tetragonal HfY4N5 in I4/m, No. 87; r2SCAN; net moment: 0.0 μB/atom
tetragonal Cr2YSi2C in P4/mmm, No. 123; r2SCAN; shear modulus: 106 GPa; Young's modulus: 258 GPa
Zn2SiS4 in I-42m; DD-RSH-CAM with spin-orbit coupling; theoretical excess of the least direct gap over the band gap by DD-RSH-CAM: 0.28 eV
orthorhombic InPd3Ca3 in Cmcm, No. 63; r2SCAN; shear modulus: 22 GPa; Young's modulus: 59 GPa